First-principles data

crystal, symmetry, case, theory, result
PdAuBr4, "P-1, no. 2", -, r2SCAN+rVV10, nearest neighbours (Pd–Br) 2.44 Å; nearest neighbours (Au–Br) 2.54 Å
VNiIrGa, "I-4m2, no. 119", -, DFT (r2SCAN), plasma frequency 2.86 eV; rms Fermi velocity 3.72 ×10⁵ m/s; resistivity times mean free path 24.1 ×10⁻¹⁶ Ω m²; lowest plasma frequency 2.18 eV; highest plasma frequency 3.14 eV; resistivity times mean free path along best axis 20.7 ×10⁻¹⁶ Ω m²
Ag2GaSbS4, "Pmn21, no. 31", 121Sb Mössbauer spectrum, DFT (r2SCAN), isomer shift against InSb (Sb) -5.70 mm/s; quadrupole coupling (Sb) 7.56 mm/s; field gradient Vzz (Sb) -17.3 ×10²¹ V/m²; field gradient's asymmetry (Sb) 0.15
HfFe2Pd9, "P4/mmm, no. 123", -, DFT (r2SCAN), mean Bader charge (Hf) 1.86 e; mean Bader charge (Fe) 0.84 e; mean Bader charge (Pd) -0.39 e
Y4Rh2InGe4, C2/m, -, DFT (r2SCAN), nearest neighbours (Rh–Ge) 2.49 Å; nearest neighbours (In–Ge) 2.87 Å; nearest neighbours (Y–Ge) 2.93 Å
PtAu2Sn2Sb2, "C2/m, no. 12", -, DFT (r2SCAN), permittivity at 633 nm (ε1) -11; permittivity at 633 nm (ε2) 25
MnInCrSe3, "Cmcm, no. 63", -, DFT (r2SCAN), states at the Fermi level 0.18 per eV per atom
garnet-type Mn3Fe2Ge3O12, -, -, r2SCAN+U, energy above hull 16 meV/atom; density 5.14 g/cm³
ScRu3Ga2, "Cmmm, no. 65", -, DFT (r2SCAN), interband ε2 (3 eV) 16; interband ε2 (5 eV) 11
MoRh4, "I4/m, no. 87", -, DFT (r2SCAN), reflectance (450 nm) 73 %; reflectance (550 nm) 73 %; reflectance (633 nm) 74 %; reflectance (650 nm) 75 %
Zn2FeNpO6, "P-1, no. 2", -, r2SCAN+U, computed band gap 0.66 eV
AcCo2O6, "C2/m, no. 12", -, r2SCAN+U, mean Bader basin volume (Co) 6.5 Å³; mean Bader basin volume (Ac) 21.8 Å³; mean Bader basin volume (O) 12.8 Å³
Ca2Ir2Ga3Sn, "Cm, no. 8", -, DFT (r2SCAN), states at the Fermi level 0.45 per eV per atom
La3Ge3Cl2, "C2/m, no. 12", -, r2SCAN+rVV10, colour CIELAB (L*) 67; colour CIELAB (a*) 0.00; colour CIELAB (b*) -2; colour CIELAB (C*) 2
Ca2AlRhO6, "P21/c, no. 14", -, DFT (r2SCAN), resistivity times mean free path along worst axis 36.1 ×10⁻¹⁶ Ω m²; spin polarisation of current -100 %
Y2Au3Al, "Fmmm, no. 69", -, DFT (r2SCAN), mean Bader basin volume (Y) 15.3 Å³; mean Bader basin volume (Au) 28.4 Å³; mean Bader basin volume (Al) 11.4 Å³
Cu2Zn8Ga, "C2/m, no. 12", -, DFT (r2SCAN), mean Bader charge (Cu) -0.25 e; mean Bader charge (Zn) 0.08 e; mean Bader charge (Ga) -0.16 e
HgBeTe2, I-42d, -, r2SCAN+rVV10 shifted to the HSE06 gap, refractive index at long wavelengths 2.99; electronic permittivity 8.96; refractive index at 589 nm 3.56; birefringence at long wavelengths 0.162; birefringence at 589 nm 0.254; onset of direct absorption at 1 per μm 1.99 eV
Cs2RbInSb2, "Ibam, no. 72", -, r2SCAN+rVV10, field gradient Vzz (Cs) -8.25 ×10²¹ V/m²; field gradient's asymmetry (Cs) 0.58; quadrupole coupling size (Cs) 0.684 MHz; highest NQR line (Cs) 0.141 MHz; field gradient Vzz (Rb) -6.25 ×10²¹ V/m²; field gradient's asymmetry (Rb) 0.56
Ca2NiTaO6, P21/m, -, r2SCAN+U, states at Fermi level with spin-orbit coupling 0.17 per eV per atom
Y5SnSe5, "C2/m, no. 12", -, r2SCAN+rVV10, resistivity times mean free path along worst axis 52.3 ×10⁻¹⁶ Ω m²
Hf(SeO3)2 (hafnium selenite), "R3, no. 146", -, r2SCAN+rVV10, hole mass (in the ab plane) 1.9 m_e; hole mass (along c) 1.0 m_e
CsAgHgTe2, C2/m, -, r2SCAN+rVV10, computed least direct gap 0.57 eV; computed band gap with spin-orbit coupling 0.51 eV
BaSr2LaIn4, "R-3m, no. 166", -, DFT (r2SCAN), interband ε2 (3 eV) 6.2; interband ε2 (5 eV) 4.5